Computed values

stepped silicon (001)-(2×1) surface, nonrebonded SB edge structure, all other surface sites capped by H, reaction AsH2C(CH3)3(g) → AsHC(CH3)3* + H* (dissociative adsorption) at two neighbouring atoms of a step's edge (bare Si and bare Si), periodic surface cell, 4.73 nm²; r2SCAN+rVV10; As-Si bond length of the newly formed bond in the product: 2.39 angstrom; H-Si bond length of the newly formed bond in the product: 1.49 angstrom
2×1 reconstruction of the clean Si(001) surface, reaction AsH3(g) → AsH2* + H* (dissociative adsorption; AsH2 goes to the Si atom and H to the Ge atom) at the two atoms of one dimer (bare Si and bare Ge), periodic surface cell, 2.36 nm²; r2SCAN+rVV10; As-Si bond length of the newly formed bond in the product: 2.38 angstrom; H-Ge bond length of the newly formed bond in the product: 1.53 angstrom
clean Si(001)-2x1, one Ga in the nearest non-bonded like site of the top layer, reaction AsH3(g) → AsH2* + H* (dissociative adsorption) at the two atoms of one dimer (bare Si and bare Si), periodic surface cell, 2.36 nm²; r2SCAN+rVV10; As-Si bond length of the newly formed bond in the product: 2.38 angstrom; H-Si bond length of the newly formed bond in the product: 1.49 angstrom
clean Si0.75Ge0.25(001)-2×1, strained to the lattice of Si (−1.0%), reaction AsH3(g) → AsH2* + H* (dissociative adsorption; AsH2 goes to the Si atom and H to the Ge atom) at the two atoms of one dimer (bare Si and bare Ge), 2.36 nm² cell; r2SCAN+rVV10 (remark: one random arrangement of the alloy); As-Si bond length of the newly formed bond in the product: 2.38 angstrom; H-Ge bond length of the newly formed bond in the product: 1.53 angstrom